{"formula": "WS2, doped with 10^18 cm⁻³ Nb, grown at 900 °C with anion share 0", "xc": "VASP (PBEsol)", "log10 of the hole concentration in cm⁻³": 17.55, "chemical potential excess over saturation [eV]": -0.898}
{"formula": "GaAs (dopant: Be, doping density: 10^17.5/cm³, growth: 550 °C at anion share 0.8)", "xc": "VASP (PBEsol with hybrid band edges)", "log10 of the hole concentration in cm⁻³": 17.46, "EA − EV [eV]": 0.0202, "log10 dopant solubility [cm^-3]": 19.51, "chemical potential excess over saturation [eV]": -0.671}
{"formula": "4H-SiC, doped with 10^20.1 cm⁻³ Al, grown at 2200 °C with anion share 1", "xc": "VASP (PBEsol with hybrid band edges)", "log10 of the hole concentration in cm⁻³": 17.72, "EA − EV [eV]": 0.354, "log10 of the compensating charge concentration in cm⁻³": 17.64, "chemical potential excess over saturation [eV]": -0.206}
{"formula": "ZnTe (dopant: P, doping density: 10^18.5/cm³, growth: 350 °C at anion share 0)", "xc": "VASP (PBEsol with hybrid band edges)", "log10 of the hole concentration in cm⁻³": 18.34, "log10 of the compensating charge concentration in cm⁻³": 17.04, "log10 dopant solubility [cm^-3]": 17.12, "chemical potential excess over saturation [eV]": 0.329}
{"formula": "SnSe (dopant: Li, doping density: 10^18.68/cm³, growth: 340 °C at anion share 1)", "xc": "Our DFT code (r2SCAN)", "log10 of the hole concentration in cm⁻³": 19.54, "chemical potential excess over saturation [eV]": -0.148}
{"formula": "Si, doped with 10^19.8 cm⁻³ Ga, grown at 650 °C", "xc": "Our DFT code (r2SCAN)", "log10 of the hole concentration in cm⁻³": 19.80, "chemical potential excess over saturation [eV]": 0.0990}
{"formula": "WS2 with 40% WSe2, doped with 10^18 cm⁻³ As, grown at 1100 °C with anion share 0.1", "xc": "VASP (PBEsol)", "log10 of the hole concentration in cm⁻³": 17.65, "EA − EV [eV]": 0.0974, "log10 dopant solubility [cm^-3]": 19.97, "chemical potential excess over saturation [eV]": -0.745}
{"formula": "ZnSe, doped with 10^16 cm⁻³ Li, grown at 780 °C with anion share 1 and 10^−1 bar of hydrogen, annealed at 500 °C", "xc": "HSE (33% exact exchange) defect energies in mass action", "log10 of the hole concentration in cm⁻³": 16.10}